At the r²SCAN level, Nd4SbTe3 [Pm-3m] shows a ratio of the second-greatest to the greatest of the three principal plasma energies of 1, a share of sunlight that a flat surface absorbs of 52 %, a transmittance of daylight through a film 10 nm thick of 65 %, a plasmonic quality −ε1/ε2 at 633 nm of 0.00, a reflectance at 633 nm of 15 % and a contrast of the reflectance between polarisations at 633 nm of 0 points.
At the r²SCAN level, AlAuCa [Pnma] shows a ratio of the second-greatest to the greatest of the three principal plasma energies of 0.92, a share of sunlight that a flat surface absorbs of 37 %, a transmittance of daylight through a film 10 nm thick of 31 %, a plasmonic quality −ε1/ε2 at 633 nm of 0.31, a reflectance at 633 nm of 52 % and a contrast of the reflectance between polarisations at 633 nm of 20 points.
According to r²SCAN, AuNi4Tb [F-43m] has a ratio of the second-greatest to the greatest of the three principal plasma energies of 1, a share of sunlight that a flat surface absorbs of 37 %, a transmittance of daylight through a film 10 nm thick of 21 %, a plasmonic quality −ε1/ε2 at 633 nm of 0.37, a reflectance at 633 nm of 65 % and a contrast of the reflectance between polarisations at 633 nm of 0 points.
According to r²SCAN, Ca7IrZnZr [P4/nmm] has a ratio of the second-greatest to the greatest of the three principal plasma energies of 1, a share of sunlight that a flat surface absorbs of 35 %, a transmittance of daylight through a film 10 nm thick of 59 %, a plasmonic quality −ε1/ε2 at 633 nm of 1.18, a reflectance at 633 nm of 64 % and a contrast of the reflectance between polarisations at 633 nm of 2 points.
According to r²SCAN, AgAl2O4Pd [R-3m] has a ratio of the second-greatest to the greatest of the three principal plasma energies of 1, a share of sunlight that a flat surface absorbs of 74 %, a transmittance of daylight through a film 200 nm thick of 6 %, a plasmonic quality −ε1/ε2 at 555 nm of 0.00, a reflectance at 555 nm of 18 % and a contrast of the reflectance between polarisations at 555 nm of 1 points.
According to r²SCAN+rVV10, Ba3Ge2La2Se4 [R-3m] has a ratio of the second-greatest to the greatest of the three principal plasma energies of 1, a share of sunlight that a flat surface absorbs of 66 %, a transmittance of daylight through a film 200 nm thick of 1 %, a plasmonic quality −ε1/ε2 at 555 nm of 0.00, a reflectance at 555 nm of 20 % and a contrast of the reflectance between polarisations at 555 nm of 4 points.
According to r²SCAN, B2Cu5Pd5 [F-43m] has a ratio of the second-greatest to the greatest of the three principal plasma energies of 1, a share of sunlight that a flat surface absorbs of 36 %, a transmittance of daylight through a film 10 nm thick of 24 %, a plasmonic quality −ε1/ε2 at 532 nm of 0.33, a reflectance at 532 nm of 58 % and a contrast of the reflectance between polarisations at 532 nm of 0 points.
At the r²SCAN level, MoTi2Zr2 [R-3m] shows a ratio of the second-greatest to the greatest of the three principal plasma energies of 1, a share of sunlight that a flat surface absorbs of 39 %, a transmittance of daylight through a film 10 nm thick of 16 %, a plasmonic quality −ε1/ε2 at 633 nm of 0.00, a reflectance at 633 nm of 61 % and a contrast of the reflectance between polarisations at 633 nm of 7 points.
According to r²SCAN, CrGeTa [P-62m] has a ratio of the second-greatest to the greatest of the three principal plasma energies of 0.74, a share of sunlight that a flat surface absorbs of 46 %, a transmittance of daylight through a film 10 nm thick of 17 %, a plasmonic quality −ε1/ε2 at 633 nm of 0.00, a reflectance at 633 nm of 51 % and a contrast of the reflectance between polarisations at 633 nm of 5 points.
At the r²SCAN level, Al3GeNi2 [Pnma] shows a ratio of the second-greatest to the greatest of the three principal plasma energies of 0.86, a share of sunlight that a flat surface absorbs of 31 %, a transmittance of daylight through a film 10 nm thick of 47 %, a plasmonic quality −ε1/ε2 at 800 nm of 3.15, a reflectance at 800 nm of 87 % and a contrast of the reflectance between polarisations at 800 nm of 1 points.
According to r²SCAN, Ge4Mo3N9 [R3m] has a ratio of the second-greatest to the greatest of the three principal plasma energies of 1, a share of sunlight that a flat surface absorbs of 69 %, a transmittance of daylight through a film 200 nm thick of 2 %, a plasmonic quality −ε1/ε2 at 555 nm of 0.00, a reflectance at 555 nm of 29 % and a contrast of the reflectance between polarisations at 555 nm of 2 points.
According to r²SCAN, ScInO [R-3m] has a ratio of the second-greatest to the greatest of the three principal plasma energies of 1, a share of sunlight that a flat surface absorbs of 39 %, a transmittance of daylight through a film 200 nm thick of 0.00 %, a plasmonic quality −ε1/ε2 at 555 nm of 0.00, a reflectance at 555 nm of 55 % and a contrast of the reflectance between polarisations at 555 nm of 8 points.
At the r²SCAN+rVV10 level, SeV2 [P4/nmm] shows a ratio of the second-greatest to the greatest of the three principal plasma energies of 1, a share of sunlight that a flat surface absorbs of 45 %, a transmittance of daylight through a film 10 nm thick of 26 %, a plasmonic quality −ε1/ε2 at 633 nm of 0.00, a reflectance at 633 nm of 47 % and a contrast of the reflectance between polarisations at 633 nm of 11 points.
According to r²SCAN+rVV10, Li2PdSn [F-43m] has a ratio of the second-greatest to the greatest of the three principal plasma energies of 1, a share of sunlight that a flat surface absorbs of 19 %, a transmittance of daylight through a film 10 nm thick of 72 %, a plasmonic quality −ε1/ε2 at 633 nm of 5.80, a reflectance at 633 nm of 91 % and a contrast of the reflectance between polarisations at 633 nm of 0 points.
At the r²SCAN level, Dy4MgRu [F-43m] shows a ratio of the second-greatest to the greatest of the three principal plasma energies of 1, a share of sunlight that a flat surface absorbs of 40 %, a transmittance of daylight through a film 10 nm thick of 20 %, a plasmonic quality −ε1/ε2 at 633 nm of 0.00, a reflectance at 633 nm of 54 % and a contrast of the reflectance between polarisations at 633 nm of 0 points.
At the r²SCAN+rVV10 level, Mg2ScS3 [P-3m1] shows a ratio of the second-greatest to the greatest of the three principal plasma energies of 1, a share of sunlight that a flat surface absorbs of 68 %, a transmittance of daylight through a film 10 nm thick of 61 %, a plasmonic quality −ε1/ε2 at 1550 nm of 2.68, a reflectance at 1550 nm of 69 % and a contrast of the reflectance between polarisations at 1550 nm of 61 points.
According to r²SCAN, Ag2Mg3Sr [P6/mmm] has a ratio of the second-greatest to the greatest of the three principal plasma energies of 0.74, a share of sunlight that a flat surface absorbs of 21 %, a transmittance of daylight through a film 10 nm thick of 41 %, a plasmonic quality −ε1/ε2 at 350 nm of 1.11, a reflectance at 350 nm of 61 % and a contrast of the reflectance between polarisations at 350 nm of 16 points.
At the r²SCAN+D4 level, Se5Ti [Fmm2] (remark: only rough, in a semimetal) shows a ratio of the second-greatest to the greatest of the three principal plasma energies of 0.48.
At the r²SCAN level, In6Ga [P4/mmm] shows a ratio of the second-greatest to the greatest of the three principal plasma energies of 1, a share of sunlight that a flat surface absorbs of 12 %, a transmittance of daylight through a film 10 nm thick of 14 %, a plasmonic quality −ε1/ε2 at 633 nm of 2.18, a reflectance at 633 nm of 88 % and a contrast of the reflectance between polarisations at 633 nm of 3 points.
At the r²SCAN level, Ti2CN [R-3m] shows a ratio of the second-greatest to the greatest of the three principal plasma energies of 1, a share of sunlight that a flat surface absorbs of 47 %, a transmittance of daylight through a film 10 nm thick of 51 %, a plasmonic quality −ε1/ε2 at 633 nm of 0.00, a reflectance at 633 nm of 28 % and a contrast of the reflectance between polarisations at 633 nm of 1 points.
At the r²SCAN level, H6NiPdSr2 [Fm-3m] shows a ratio of the second-greatest to the greatest of the three principal plasma energies of 1, a share of sunlight that a flat surface absorbs of 45 %, a transmittance of daylight through a film 200 nm thick of 1 %, a plasmonic quality −ε1/ε2 at 555 nm of 0.00, a reflectance at 555 nm of 20 % and a contrast of the reflectance between polarisations at 555 nm of 0 points.
At the r²SCAN+rVV10 level, C2Si3 [I4_1/amd] shows a ratio of the second-greatest to the greatest of the three principal plasma energies of 1, a share of sunlight that a flat surface absorbs of 54 %, a transmittance of daylight through a film 10 nm thick of 73 %, a plasmonic quality −ε1/ε2 at 1064 nm of 1.22, a reflectance at 1064 nm of 56 % and a contrast of the reflectance between polarisations at 1064 nm of 63 points.
According to r²SCAN, C2Tb3Th [R-3m] has a ratio of the second-greatest to the greatest of the three principal plasma energies of 1, a share of sunlight that a flat surface absorbs of 50 %, a transmittance of daylight through a film 10 nm thick of 39 %, a plasmonic quality −ε1/ε2 at 633 nm of 0.00, a reflectance at 633 nm of 42 % and a contrast of the reflectance between polarisations at 633 nm of 11 points.
According to r²SCAN, BaY3Te4 [R-3m] has a ratio of the second-greatest to the greatest of the three principal plasma energies of 0.86, a share of sunlight that a flat surface absorbs of 60 %, a transmittance of daylight through a film 200 nm thick of 5 %, a plasmonic quality −ε1/ε2 at 555 nm of 0.00, a reflectance at 555 nm of 10 % and a contrast of the reflectance between polarisations at 555 nm of 2 points.
According to r²SCAN, Pd8SiS [P-4] has a ratio of the second-greatest to the greatest of the three principal plasma energies of 1, a share of sunlight that a flat surface absorbs of 39 %, a transmittance of daylight through a film 10 nm thick of 29 %, a plasmonic quality −ε1/ε2 at 633 nm of 0.36, a reflectance at 633 nm of 60 % and a contrast of the reflectance between polarisations at 633 nm of 2 points.
At the r²SCAN level, InNa2Pt [F-43m] shows a ratio of the second-greatest to the greatest of the three principal plasma energies of 1, a share of sunlight that a flat surface absorbs of 30 %, a transmittance of daylight through a film 10 nm thick of 52 %, a plasmonic quality −ε1/ε2 at 633 nm of 1.49, a reflectance at 633 nm of 74 % and a contrast of the reflectance between polarisations at 633 nm of 0 points.
According to r²SCAN, CdIn [I4_1/a] has a ratio of the second-greatest to the greatest of the three principal plasma energies of 0.85, a share of sunlight that a flat surface absorbs of 18 %, a transmittance of daylight through a film 10 nm thick of 17 %, a plasmonic quality −ε1/ε2 at 633 nm of 1.25, a reflectance at 633 nm of 80 % and a contrast of the reflectance between polarisations at 633 nm of 4 points.
According to r²SCAN, Zr3AlN [Cmcm] has a ratio of the second-greatest to the greatest of the three principal plasma energies of 0.58, a share of sunlight that a flat surface absorbs of 48 %, a transmittance of daylight through a film 10 nm thick of 26 %, a plasmonic quality −ε1/ε2 at 633 nm of 0.00, a reflectance at 633 nm of 50 % and a contrast of the reflectance between polarisations at 633 nm of 5 points.
According to r²SCAN, Hf2Mg3N4 [R-3m] has a ratio of the second-greatest to the greatest of the three principal plasma energies of 1, a share of sunlight that a flat surface absorbs of 67 %, a transmittance of daylight through a film 10 nm thick of 80 %, a plasmonic quality −ε1/ε2 at 633 nm of 0.00, a reflectance at 633 nm of 19 % and a contrast of the reflectance between polarisations at 633 nm of 5 points.
According to r²SCAN+rVV10, SSb2Sc3 [P-3m1] has a ratio of the second-greatest to the greatest of the three principal plasma energies of 1, a share of sunlight that a flat surface absorbs of 55 %, a transmittance of daylight through a film 10 nm thick of 33 %, a plasmonic quality −ε1/ε2 at 1550 nm of 0.25, a reflectance at 1550 nm of 64 % and a contrast of the reflectance between polarisations at 1550 nm of 4 points.
At the r²SCAN level, Ge4Mg3Pt3 [Im-3m] shows a ratio of the second-greatest to the greatest of the three principal plasma energies of 1, a share of sunlight that a flat surface absorbs of 37 %, a transmittance of daylight through a film 10 nm thick of 21 %, a plasmonic quality −ε1/ε2 at 633 nm of 0.19, a reflectance at 633 nm of 56 % and a contrast of the reflectance between polarisations at 633 nm of 0 points.
At the r²SCAN level, CuMg4Pd3 [Im-3m] shows a ratio of the second-greatest to the greatest of the three principal plasma energies of 1, a share of sunlight that a flat surface absorbs of 20 %, a transmittance of daylight through a film 10 nm thick of 47 %, a plasmonic quality −ε1/ε2 at 633 nm of 2.26, a reflectance at 633 nm of 80 % and a contrast of the reflectance between polarisations at 633 nm of 0 points.